silver [Fm-3m, no. 225], Cl adatom on the (111) surface, chlorine adsorbed in the middle of a 14.1 Å wide terrace of unreconstructed vicinal (557), coordinated to 2 Ag of that terrace, at a coverage of one per 8.6 Å of close-packed type-A step with a square microfacet; RPBE on rescaled PBEsol geometries (remark: not checked against measurements); energy relative to its best terrace site: 0.06 eV
Cu [Fm-3m], adsorbed atomic H on the (111) surface, unreconstructed, with the B step (close-packed, with a triangular microfacet), on the vicinal (332) surface with terraces 11.7 Å wide, one H per 7.6 Å of step, with H in the terrace's middle, in an hcp hollow, bonded to 3 Cu of the terrace; PBEsol (remark: not checked against measurements; sensitive to the k-mesh); energy relative to its best terrace site: 0.00 eV
rhodium [Fm-3m, no. 225], O adatom on the (111) surface, (557) vicinal, no reconstruction, ⟨110⟩/{100} steps, terrace width 13.1 Å, O at step sites 8.0 Å apart along the edge, coordination: 2 Rh_edge; r2SCAN+rVV10 on rescaled PBEsol geometries (remark: not checked against measurements; run without spin, though the metal is nearly magnetic); energy relative to its best terrace site: -0.15 eV